First-principles data

## VSnS₂Se₂ (space group P3̄m1)
BEEF-vdW results
magnetic moment: 0.17 μB per atom

## V3MoO6 (space group R3)
r2SCAN meta-GGA results
remark: doubtful
magnetic moment: 0.30 μB per atom

## GdAsO4 (space group I41/amd), +2.25% shear strain between [110] and [001]
GGA-PBEsol results
magnetic moment: 1.17 μB per atom

## V₂CO (space group P4/mmm)
r²SCAN+SOC results
remark: not the ground state; doubtful
magnetic moment: 0.30 μB per atom

## Sr₂MnPbTe₄ (space group P2/m), cell parameters taken from Sr₂CaPbTe₄
GGA-PBEsol results
magnetic moment: 0.62 μB per atom

## Ag₂NiSn (space group P4/mmm), cell parameters taken from Cu₂NiSn
GGA-PBEsol results
magnetic moment: 0.00 μB per atom

## Co2PdPt (space group P4/mmm)
r2SCAN meta-GGA results
magnetic moment: 1.25 μB per atom

## Ni₆Au₃Zn₂Cu (space group C2/m)
GGA-PBEsol results
magnetic moment: 0.15 μB per atom

## ScFeIn (space group I4mm)
HSE06 hybrid DFT results
magnetic moment: 0.55 μB per atom

## 2H-vanadium disulfide
BEEF-vdW results
magnetic moment: 0.32 μB per atom

## VN₂F₄ (space group P1̄)
HSE06+D3(BJ) results
magnetic moment: 0.14 μB per atom

## FePbF₆ (space group Fm3̄m)
r2SCAN meta-GGA results
magnetic moment: 0.52 μB per atom